Calculated properties

PBEsol run on clean Cu(110), band of the antisymmetric C-H stretch of CH3 bonded to Si (6 modes per cell) at the reacting site after the step SiMe3(NMe2) → SiMe3* + NMe2*, 1.1 nm² supercell (remark: not checked against measurements; the product may have lower forms) finished: out-of-plane IR intensity per cell = 13 km/mol
G0W0@r2SCAN + r2SCAN+rVV10 relaxation energies run on Mg₃CdTe₄ (P4̄3m, no. 215), aluminum at an interstitial site (Alᵢ), ordered phase of the alloy (remark: a lower state may be missing; spin-orbit coupling matters here, and is left out; a charge may not be stable; the host's gap may be too narrow; not converged with the cell's size; not checked against measurements) finished: charge-state transition level (+/0) referenced to the VBM = 2.84 eV, charge-state transition level (0/-) referenced to the VBM = 2.76 eV
ωB97M-V//ωB97X-D3(BJ) run on pre-reactive complex for the silylation reaction MoBr₄ + SiHCl₃ → Mo(SiCl₃)Br₃ + HBr in the gas phase, triplet state (remark: not checked against measurements) finished: ΔH_298 with respect to the isolated reactants = -8.8 kJ mol⁻¹
rev-vdW-DF2 run on saddle-point configuration for an inward H hop at the Ru(101̄0) surface, the weakest-bound atom of a 10.1 H atoms/nm² adlayer (7 per cell), others kept on the surface, between its most stable site within 2.15 Å below the surface and that 2.15–4.3 Å deep (remark: the saddle leads to a state with another adatom moved) finished: H local-mode frequency, lower of two normal to the migration path, host frozen = 1778 1/cm, ν⊥(H) (higher of two modes perpendicular to the path, fixed host) = 1801 1/cm